Computed values

1. Pm-3m TiRu(110) on Pm-3m VRh3(110): r2SCAN+rVV10 work of separation 4.68 J m⁻², shortest interatomic distance across the interface 2.38 Å, CPD 0.28 eV
2. film of NiAl(110) [Pm-3m] on CsCl(110) [Pm-3m]: r2SCAN+rVV10 (remark: this method failed a lab check: work of separation) work of separation 0.38 J m⁻²
3. film of AlSb(110) [F-43m] on LaOS(201) [Cmce]: r2SCAN+rVV10 work of separation 1.03 J m⁻², shortest interatomic distance across the interface 1.76 Å, interface dipole potential 1.57 eV
4. interface between Al(001) and MoSi-terminated A15-structured Mo3Si(001): r2SCAN+rVV10 (remark: this method failed its lab check) work of separation 2.80 J m⁻², W_ad (capped at 2γ_metal) 2.39 J m⁻², wetting angle 0 degrees
5. film of ZrS(001) [P4/nmm] on Ti5Si3(10-10) [P6_3/mcm]: r2SCAN+rVV10 work of separation 2.55 J m⁻², shortest interatomic distance across the interface 2.47 Å, CPD -0.30 eV
6. film of Si2CN4(100) [Aea2] on HfO2(110) [Pca2_1]: r2SCAN+rVV10 work of separation 2.02 J m⁻², shortest interatomic distance across the interface 1.63 Å, interface dipole potential 1.77 eV
7. P-3m1 Nd2O2S(01-11) on I41/amd TiO2(112): r2SCAN+rVV10 work of separation 1.02 J m⁻², shortest interatomic distance across the interface 1.79 Å, interface dipole potential -1.35 eV
8. film of CdSe(11-20) [P6_3mc] on BaZnOS(011) [Cmcm]: r2SCAN+rVV10 work of separation 0.45 J m⁻², shortest interatomic distance across the interface 2.23 Å, interface dipole potential 1.31 eV
9. bilayer TaNi2S3: r2SCAN+rVV10 (remark: this method failed a lab check: work of separation) work of separation 0.348 J m⁻²
10. P42/nmc HfO2(001) on P63mc ZnO(10-10): r2SCAN+rVV10 work of separation 1.87 J m⁻², shortest interatomic distance across the interface 1.95 Å, interface dipole potential 0.82 eV
11. P63/mmc Ti(10-10) on P2/c YTaO4(010): r2SCAN+rVV10 (remark: this method failed a lab check: work of separation) work of separation 2.16 J m⁻²
12. Au(111) on NbB(111) (CrB structure): r2SCAN+rVV10 work of separation 2.80 J m⁻², W_ad (capped at 2γ_metal) 2.45 J m⁻², wetting angle 0 degrees, interlayer distance at the interface 2.18 Å
13. film of AlGaN2(100) [Pmc2_1] [wurtzite (11-20)] on Si3N4(10-10) [P31c]: r2SCAN+rVV10 work of separation 2.98 J m⁻², shortest interatomic distance across the interface 1.78 Å, interface dipole potential -2.48 eV
14. film of AlInN2(110) [Pmc2_1] [wurtzite (10-10)] on Ca2GeO4(100) [Pnma]: r2SCAN+rVV10 work of separation 2.09 J m⁻², shortest interatomic distance across the interface 1.91 Å, interface dipole potential 2.47 eV
15. R-3m PdCoO2(01-12) on Imma BaPbO3(100): r2SCAN+rVV10 (remark: this method failed a lab check: work of separation) work of separation 1.82 J m⁻²
16. film of LuVO4(100) [I4_1/amd] on NiBr2(0001) [R-3m]: r2SCAN+rVV10 work of separation 0.29 J m⁻², shortest interatomic distance across the interface 3.14 Å, interface dipole potential 0.18 eV
17. film of Sr3As4(010) [Fdd2] on Si(100) [Fd-3m]: r2SCAN+rVV10 work of separation 1.29 J m⁻², shortest interatomic distance across the interface 2.37 Å, interface dipole potential -1.59 eV
18. film of BaTiO3(11-20) [R3m] on SmSI(0001) [R-3m]: r2SCAN+rVV10 work of separation 0.27 J m⁻², shortest interatomic distance across the interface 3.30 Å, interface dipole potential 0.16 eV
19. film of TbMg(110) [Pm-3m] on Ga2O3(01-12) [R-3c]: r2SCAN+rVV10 (remark: this method failed a lab check: work of separation) work of separation 2.68 J m⁻²
20. film of Pt(111) [Fm-3m] on WN(0001) [P-6m2]: r2SCAN+rVV10 work of separation 7.14 J m⁻², shortest interatomic distance across the interface 2.67 Å, CPD 0.48 eV
21. Pm-3m ScAl3(111) on Fd-3m MgCu2(111): r2SCAN+rVV10 work of separation 3.24 J m⁻², shortest interatomic distance across the interface 2.49 Å, CPD -0.11 eV
22. film of TaB2(10-11) [P6/mmm] on TiS3(001) [P2_1/m]: r2SCAN+rVV10 (remark: this method failed a lab check: work of separation) work of separation 0.97 J m⁻²
23. Au(111) on RuSi(110) (caesium chloride structure): r2SCAN+rVV10 work of separation 2.49 J m⁻², W_ad (capped at 2γ_metal) 2.45 J m⁻², wetting angle 0 degrees, interlayer distance at the interface 2.38 Å
24. film of ZnTe(110) [F-43m] on PbTiO3(100) [P4mm]: r2SCAN+rVV10 work of separation 0.44 J m⁻², shortest interatomic distance across the interface 2.00 Å, interface dipole potential 0.58 eV